Simulation summary

[PET-MAD-S 1.6 (machine-learned potential)] Bi2 Pb1 S2 Te2 (I-4m2, no. 119): atomic volume = 31.0 Å3/atom
[LDA] Au1 Cu2 Sn1 (Pmmn, no. 59), +1.12% shear strain between [001] and [010]: density of states N(E) averaged over approximately EF ± 0.2 eV = 0.263 states/eV per atom
[PBE] Al2 As3 Ga1 (I-4m2, no. 119): theoretical direct band gap = 1.103 eV
[PBEsol] eta-AuSn4 (Ccce, no. 68): density of states N(E) averaged over approximately EF ± 0.2 eV = 0.436 states/eV per atom